Simulation summary

With PBE0-D3(BJ)//ωB97X-D3(BJ), we obtain for the gas-phase dissociative electron attachment e⁻ + SiMe2F2 → SiMeF2 + CH3⁻ (remark: not checked against measurements) a minimum energy thermochemically required for the reaction at 0 K of 4.11 eV.
Calculations on dissociative ionization of gaseous YCl3(C2H4) by electron impact to give YCl3 + C2H4⁺ + 2 e⁻ with CCSD(T)//ωB97X-D3(BJ) (remark: not checked against measurements) yield a minimum energy thermochemically required for the reaction at 0 K of 11.28 eV.